DFT results

We ran a dielectric-dependent hybrid with spin–orbit coupling on the LaAl0.5In0.5O3/NaTaO3 heterojunction, (001) orientation, at the in-plane lattice constant of NaTaO3 (remark: this method failed a lab check: barrier for electrons) and found that its band offset CBM(NaTaO3) − CBM(LaAl0.5In0.5O3) is -2.32 eV.
When In0.4375Ga0.5625As/In0.125Al0.75Ga0.125As on In0.125Al0.875As(001) is calculated with HSE06 with spin–orbit coupling, the band offset CBM(In0.125Al0.75Ga0.125As) − CBM(In0.4375Ga0.5625As) is 0.660 eV, the band offset VBM(In0.4375Ga0.5625As) − VBM(In0.125Al0.75Ga0.125As) is 0.506 eV, the computed band gap Eg of In0.4375Ga0.5625As is 0.764 eV and the computed band gap Eg of In0.125Al0.75Ga0.125As is 1.93 eV.
We ran HSE06 with spin–orbit coupling on the GaSb/In0.1875Al0.8125As0.5625Sb0.4375 heterojunction, (001) orientation, at the in-plane lattice constant of GaSb and found that its band offset CBM(In0.1875Al0.8125As0.5625Sb0.4375) − CBM(GaSb) is 0.167 eV, its band offset VBM(GaSb) − VBM(In0.1875Al0.8125As0.5625Sb0.4375) is 0.599 eV, its computed band gap Eg of GaSb is 0.589 eV and its computed band gap Eg of In0.1875Al0.8125As0.5625Sb0.4375 is 1.36 eV.
When In0.1875Al0.0625Ga0.75As/GaAs0.5625Sb0.4375 on GaAs(001) is calculated with HSE06 with spin–orbit coupling, the band offset CBM(GaAs0.5625Sb0.4375) − CBM(In0.1875Al0.0625Ga0.75As) is 0.283 eV, the band offset VBM(In0.1875Al0.0625Ga0.75As) − VBM(GaAs0.5625Sb0.4375) is -0.539 eV, the computed band gap Eg of In0.1875Al0.0625Ga0.75As is 1.12 eV and the computed band gap Eg of GaAs0.5625Sb0.4375 is 0.866 eV.
When the AgTa0.75Sb0.25O3/KNbO3 heterojunction, (001) orientation, at the in-plane lattice constant of SrTiO3 is calculated with a dielectric-dependent hybrid with spin–orbit coupling (remark: this method failed a lab check: barrier for electrons), the band offset CBM(KNbO3) − CBM(AgTa0.75Sb0.25O3) is -0.939 eV.
We ran HSE06 with spin–orbit coupling on Zn0.1875Cd0.8125Se/Hg0.1875Zn0.125Cd0.25Mg0.4375S0.75Se0.25 on InP(001) and found that its band offset CBM(Hg0.1875Zn0.125Cd0.25Mg0.4375S0.75Se0.25) − CBM(Zn0.1875Cd0.8125Se) is 0.288 eV, its band offset VBM(Zn0.1875Cd0.8125Se) − VBM(Hg0.1875Zn0.125Cd0.25Mg0.4375S0.75Se0.25) is 0.501 eV, its computed band gap Eg of Zn0.1875Cd0.8125Se is 1.46 eV and its computed band gap Eg of Hg0.1875Zn0.125Cd0.25Mg0.4375S0.75Se0.25 is 2.25 eV.
We ran HSE06 with spin–orbit coupling on the InAs/In0.25Al0.1875Ga0.5625As heterojunction, (001) orientation, at the in-plane lattice constant of In0.625Al0.375As and found that its band offset CBM(In0.25Al0.1875Ga0.5625As) − CBM(InAs) is 0.414 eV, its band offset VBM(InAs) − VBM(In0.25Al0.1875Ga0.5625As) is 0.0829 eV, its computed band gap Eg of InAs is 0.319 eV and its computed band gap Eg of In0.25Al0.1875Ga0.5625As is 0.816 eV.
When the Si0.46875Ge0.53125/Si0.90625Ge0.09375 heterojunction, (001) orientation, at the in-plane lattice constant of Si is calculated with HSE06 with spin–orbit coupling, the band offset CBM(Si0.90625Ge0.09375) − CBM(Si0.46875Ge0.53125) is -0.163 eV, the band offset VBM(Si0.46875Ge0.53125) − VBM(Si0.90625Ge0.09375) is 0.451 eV, the computed band gap Eg of Si0.46875Ge0.53125 is 0.758 eV and the computed band gap Eg of Si0.90625Ge0.09375 is 1.05 eV.
When the Si0.5625Ge0.4375/Ge heterojunction, (001) orientation, at the in-plane lattice constant of Ge is calculated with HSE06 with spin–orbit coupling, the band offset CBM(Ge) − CBM(Si0.5625Ge0.4375) is 0.395 eV, the band offset VBM(Si0.5625Ge0.4375) − VBM(Ge) is -0.319 eV, the computed band gap Eg of Si0.5625Ge0.4375 is 0.640 eV and the computed band gap Eg of Ge is 0.716 eV.
When the Al0.875Ga0.125As0.1875P0.6875Sb0.125/Al0.5Ga0.5As0.0625P0.9375 heterojunction, (001) orientation, at the in-plane lattice constant of AlAs0.4375P0.5625 is calculated with HSE06 with spin–orbit coupling, the band offset CBM(Al0.5Ga0.5As0.0625P0.9375) − CBM(Al0.875Ga0.125As0.1875P0.6875Sb0.125) is 0.0765 eV, the band offset VBM(Al0.875Ga0.125As0.1875P0.6875Sb0.125) − VBM(Al0.5Ga0.5As0.0625P0.9375) is 0.229 eV, the computed band gap Eg of Al0.875Ga0.125As0.1875P0.6875Sb0.125 is 1.70 eV and the computed band gap Eg of Al0.5Ga0.5As0.0625P0.9375 is 2.01 eV.
When the SrSn0.75Ge0.25O3/Sr0.5Pb0.5Sn0.75Ge0.25O3 heterojunction, (001) orientation, at the in-plane lattice constant of SrTiO3 is calculated with a dielectric-dependent hybrid with spin–orbit coupling (remark: this method failed a lab check: barrier for electrons), the band offset CBM(Sr0.5Pb0.5Sn0.75Ge0.25O3) − CBM(SrSn0.75Ge0.25O3) is -0.0697 eV.
We ran HSE06 with spin–orbit coupling on the In0.125Ga0.875As/Al0.375Ga0.625As heterojunction, (001) orientation, at the in-plane lattice constant of GaAs and found that its band offset CBM(Al0.375Ga0.625As) − CBM(In0.125Ga0.875As) is 0.449 eV, its band offset VBM(In0.125Ga0.875As) − VBM(Al0.375Ga0.625As) is 0.274 eV, its computed band gap Eg of In0.125Ga0.875As is 1.09 eV and its computed band gap Eg of Al0.375Ga0.625As is 1.81 eV.